Computed values

compound & symmetry & functional & result \\
\hline
MnAs & No. 194 & r2SCAN & bulk modulus K 76 GPa \\
Rh2WO7 & P21/c & r2SCAN+rVV10 & crystallographic density D$_{x}$ 7.40 g/cm³; ΔE vs. competing phases 79 meV per atom; cohesion energy 5.45 eV/atom; density of states at the Fermi energy 0.17 per eV per atom \\
NaZnSiO3(OH) & P212121 & HSE06 & calculated E$_{g}$ (direct) 5.38 eV \\
TlCd$_{3}$O(OH)$_{4}$F$_{3}$ & No. 1 & derived from G0W0@HSE06 & G₀W₀ quasiparticle gap opening relative to HSE06 1.14 eV \\